Computed values

PET-OMAD-S (machine-learned potential) run on scheelite CaWO4 finished: B_0 = 81 GPa; vs lab value: bulk modulus = 78 GPa
MACE-MPA-0 (machine-learned potential) run on MgSc2HfO6 [R3] finished: B_0 = 154 GPa
PET-OMat-S (machine-learned potential) run on Ti4Co7Ni [P2/m] finished: B_0 = 172 GPa
EAM (force field) run on MoAl3Cu2 [P4/mmm] (remark: doubtful: it relaxed to a cell whose proportions differ from the given one's by over 8%) finished: B_0 = 106 GPa
DFT-PBEsol run on Y3CoZn2 [P4/mmm] finished: B_0 = 74 GPa
PET-OMAD-S (machine-learned potential) run on TaZrN [P4/nmm] finished: B_0 = 159 GPa
DFT-PBEsol run on CoPtCu [Imm2] finished: B_0 = 224 GPa
PET-OMAD-S (machine-learned potential) run on Mg2CrSO8 [Amm2] finished: B_0 = 65 GPa
PET-OMAD-S (machine-learned potential) run on ordered Mg0.5Zn0.5La2N2 [Cmmm] finished: B_0 = 99 GPa
DFT-HSE06 run on Hf2MoAu [Fm-3m] finished: B_0 = 167 GPa
PET-MAD-S 1.6 (machine-learned potential) run on Ba2AgCu [P4/mmm] finished: B_0 = 31 GPa
PET-MAD-S 1.6 (machine-learned potential) run on Cd7S4Te3 [Imm2] finished: B_0 = 48 GPa
DFT-PBEsol run on LuOs2Si2 [I4/mmm] finished: B_0 = 193 GPa
PET-MAD-S 1.6 (machine-learned potential) run on Mg4RhCu3 [P4/mmm] finished: B_0 = 85 GPa
DFT-PBEsol run on ordered In0.8Ga0.2N [I-4] finished: B_0 = 144 GPa
DFT-PBEsol run on Cs2PuBr5Cl [Cm] finished: B_0 = 12 GPa